Calculated properties

SnTeSe4 (P2/m), holes by r2SCAN with spin–orbit coupling (remark: The undoped crystal's own electrons and holes change the coefficient by 10 μV/K or more up to 10²⁰ per cm³ at 300 K, up to 10²⁰ at 600 K and up to 10²¹ at 900 K, and the second set's often at heavier doping and lower temperature too. Those values hang on the overlap, and on giving electrons and holes the same relaxation time. r2SCAN can close a real gap. HSE06 gives these bands a gap of 0.22 eV) → Seebeck coefficient at 600 K (doping 1e+18 per cm³) 54 μV/K, Seebeck coefficient at 600 K (doping 1e+19 per cm³) 67 μV/K, Seebeck coefficient at 600 K (doping 1e+20 per cm³) 152 μV/K, Seebeck coefficient at 600 K (doping 1e+21 per cm³) 116 μV/K
Sr2ScSbO6 (P21/c), electrons by HSE06 with spin–orbit coupling → Seebeck coefficient at 600 K (doping 1e+18 per cm³) -609 μV/K, Seebeck coefficient at 600 K (doping 1e+19 per cm³) -412 μV/K, Seebeck coefficient at 600 K (doping 1e+20 per cm³) -228 μV/K, Seebeck coefficient at 600 K (doping 1e+21 per cm³) -86 μV/K
BaGaNbO5 (C2/c), holes by HSE06 with spin–orbit coupling → Seebeck coefficient at 600 K (doping 1e+18 per cm³) 780 μV/K, Seebeck coefficient at 600 K (doping 1e+19 per cm³) 582 μV/K, Seebeck coefficient at 600 K (doping 1e+20 per cm³) 384 μV/K, Seebeck coefficient at 600 K (doping 1e+21 per cm³) 190 μV/K
silver aluminum tin selenide AgAlSnSe4 (I-4), p-type transport by HSE06 with spin–orbit coupling → Seebeck coefficient at 600 K (doping 1e+18 per cm³) 640 μV/K, Seebeck coefficient at 600 K (doping 1e+19 per cm³) 445 μV/K, Seebeck coefficient at 600 K (doping 1e+20 per cm³) 276 μV/K, Seebeck coefficient at 600 K (doping 1e+21 per cm³) 153 μV/K
calcium platinum oxide Ca4PtO6 (R-3c), p-type transport by HSE06 with spin–orbit coupling (remark: The holes are so heavy that they may hop rather than move in bands, which the calculation assumes) → Seebeck coefficient at 600 K (doping 1e+18 per cm³) 811 μV/K, Seebeck coefficient at 600 K (doping 1e+19 per cm³) 613 μV/K, Seebeck coefficient at 600 K (doping 1e+20 per cm³) 414 μV/K, Seebeck coefficient at 600 K (doping 1e+21 per cm³) 213 μV/K
strontium zinc tungsten nitride SrZn2WN4 (I-42m), conduction electrons by HSE06 with spin–orbit coupling → Seebeck coefficient at 600 K (doping 1e+18 per cm³) -594 μV/K, Seebeck coefficient at 600 K (doping 1e+19 per cm³) -398 μV/K, Seebeck coefficient at 600 K (doping 1e+20 per cm³) -216 μV/K, Seebeck coefficient at 600 K (doping 1e+21 per cm³) -82 μV/K
CsGaHP3O10 (C2), holes by HSE06 with spin–orbit coupling (remark: The holes are so heavy that they may hop rather than move in bands, which the calculation assumes) → Seebeck coefficient at 600 K (doping 1e+18 per cm³) 804 μV/K, Seebeck coefficient at 600 K (doping 1e+19 per cm³) 606 μV/K, Seebeck coefficient at 600 K (doping 1e+20 per cm³) 407 μV/K, Seebeck coefficient at 600 K (doping 1e+21 per cm³) 205 μV/K
strontium iron hydride Sr2FeH6 (Fm-3m), p-type transport by r2SCAN with spin–orbit coupling (remark: The undoped crystal's own electrons and holes change the coefficient by 10 μV/K or more up to 10¹⁸ per cm³ at 900 K, and the second set's often at heavier doping and lower temperature too. Those values hang on the gap, and on giving electrons and holes the same relaxation time. r2SCAN usually makes a gap too narrow. HSE06 gives these bands a gap of 3.68 eV; The holes are so heavy that they may hop rather than move in bands, which the calculation assumes) → Seebeck coefficient at 600 K (doping 1e+18 per cm³) 967 μV/K, Seebeck coefficient at 600 K (doping 1e+19 per cm³) 769 μV/K, Seebeck coefficient at 600 K (doping 1e+20 per cm³) 570 μV/K, Seebeck coefficient at 600 K (doping 1e+21 per cm³) 373 μV/K